Computed values

BaSrTiMnSe6 [P3m1, no. 156] by TM (remark: doubtful: it includes the strain energy of another functional's geometry) -> energy of mixing ΔE_mix (reference states: Ba2TiMnSe6 and Sr2TiMnSe6, both in space group P-3m1) 1.355 meV/atom